First-principles data

La2CuO2 [I4/mmm], cell parameters taken from La2ZnO2 | HSE06 | N(E) within ~0.2 eV of EF: 0.277 states/eV per atom
PbSn [R-3m] | r2SCAN | N(E) within ~0.2 eV of EF: 0.154 states/eV per atom
MoCu2Al [P4mm] | PBEsol | N(E) within ~0.2 eV of EF: 0.396 states/eV per atom | Fermi-surface average of vF: 5.228 10⁵ m/s | Hill-averaged shear modulus GH: 69.24 GPa | Young's modulus (Voigt–Reuss–Hill average): 183.9 GPa | stiffness matrix element C11: 272.3 GPa | stiffness matrix element C12: 121.8 GPa
Fe2CoIr6 [P-31m] | LDA | N(E) within ~0.2 eV of EF: 1.181 states/eV per atom | spin polarization near the Fermi level: -0.34 % | largest atomic spin magnetic moment: 1.978 μB
Sc2BiO2 [I4/mmm], cell parameters taken from Y2BiO2 | PBEsol+SOC | N(E) within ~0.2 eV of EF: 0.157 states/eV per atom
Fe4Al3Si [P4/mmm] | LDA | N(E) within ~0.2 eV of EF: 1.059 states/eV per atom | spin polarization near the Fermi level: -30.96 % | largest atomic spin magnetic moment: 0.576 μB
BaCaIr2Ge6 [Amm2], P = 9 GPa | HSEsol+SOC | N(E) within ~0.2 eV of EF: 0.295 states/eV per atom
alpha-WC | optPBE-vdW | N(E) within ~0.2 eV of EF: 0.148 states/eV per atom
AgPt2Zn2Ga2 [R-3m] | TM | N(E) within ~0.2 eV of EF: 0.279 states/eV per atom
Pd2NiSn [Fm-3m] | LDA | N(E) within ~0.2 eV of EF: 0.578 states/eV per atom | Fermi-surface average of vF: 5.974 10⁵ m/s
TiMoGe4 [F222] | r²SCAN+SOC | N(E) within ~0.2 eV of EF: 0.414 states/eV per atom
PbSi3CGe3 [Pmm2], +3.6% biaxial strain in the (100) plane, other dimensions held | PBEsol | N(E) within ~0.2 eV of EF: 0.045 states/eV per atom | strain energy Es: 29.92 meV atom⁻¹ | ⟨σ∥⟩ (tension positive): 5.997 GPa
CsZn4BiAs2 [P4/mmm], P = 2 GPa | r2SCAN | N(E) within ~0.2 eV of EF: 0.079 states/eV per atom
Ir2ZnGa [Fm-3m] | PBEsol | N(E) within ~0.2 eV of EF: 0.241 states/eV per atom | Fermi-surface average of vF: 9.715 10⁵ m/s | Drude plasma energy ħω_p averaged over directions: 6.817 eV | (ρλ)_avg over directions: 10.94 10⁻¹⁶ Ω m²
YMgLa2 [Fm-3m] | r²SCAN+SOC | N(E) within ~0.2 eV of EF: 1.164 states/eV per atom | Fermi-surface average of vF: 3.214 10⁵ m/s
V2CAl [R-3m] | r²SCAN+SOC | N(E) within ~0.2 eV of EF: 0.868 states/eV per atom | Fermi-surface average of vF: 2.462 10⁵ m/s